DFT results

Task: estimate the r²SCAN molecular dynamics result for the recoil ejection of HfF from the surface of monoclinic HfO2(-111), initially bare, with 0.8 HF per nm² added (16.88 eV recoil along the outward surface normal applied to HfF as a unit, bridging ligands included, 6 Hf-O and 1 F-Hf surface bonds, Hf 1.71 Å beneath the topmost atom, 1.31 nm² supercell, T = 0 K, single MD trajectory, fragment taken as the kicked atoms with any ligands carried along, less any that detached) (remark: may be off, as the trajectory didn't conserve energy well).
Answer: spin moment integrated in the departing fragment's atomic spheres at 162.01 fs 0.00 μB, spin moment integrated in the departing fragment's atomic spheres at 229.96 fs 0.00 μB and spin moment integrated in the departing fragment's atomic spheres at 333.13 fs 0.00 μB